Calculated properties

Pb2HfTiO6 (Pmm2) (-0.5% biaxial strain in the (100) plane) was studied in DFT-PBEsol, where its energy relative to the unstrained cell equals 0.636 meV/atom and its mean in-plane stress, positive in tension equals -1.222 GPa. Y4AsO4Cl (P2/m) (+1% uniaxial strain along [010], other dimensions held) was studied in DFT (r2SCAN), where its mean distance to the nearest neighbour equals 2.385 Å, its shortest distance from Y to its first shell of neighbours equals 2.236 Å and its longest distance from Y to its first shell of neighbours equals 2.365 Å. Within DFT-PBEsol, Ti2Sn3O10 (P4_2/mnm) (remark: doubtful: it includes the strain energy of another functional's geometry) is found to have a formation energy of -2.31 eV per atom. Within DFT-PBE, cubic tungstia ((001)-plane biaxial strain: +0.5%) (remark: without LO-TO splitting) is found to have a highest zone-center phonon of 559 cm⁻¹.